DFT results

KMnO4 (Pnma) by r2SCAN -> gap slope with pressure -42.4 meV/GPa, calculated gap slope with log volume 0.88 eV, calculated least direct gap slope with log volume 0.94 eV, hydrostatic bulk modulus 20.7 GPa
Rb2P2S6 (Immm) by r2SCAN+rVV10 -> gap slope with pressure -86.3 meV/GPa, calculated gap slope with log volume 1.20 eV, calculated least direct gap slope with log volume 1.07 eV, hydrostatic bulk modulus 13.8 GPa
SrCo3(P2O7)2 (P21/c) by r2SCAN+U -> gap slope with pressure -8.9 meV/GPa, calculated gap slope with log volume 0.86 eV, calculated least direct gap slope with log volume 0.90 eV, log moment slope with log volume 0.01, hydrostatic bulk modulus 96.9 GPa
YPS4 (P21/c) by r2SCAN+rVV10 -> gap slope with pressure -28.9 meV/GPa, calculated gap slope with log volume 0.61 eV, calculated least direct gap slope with log volume 0.61 eV, hydrostatic bulk modulus 21.1 GPa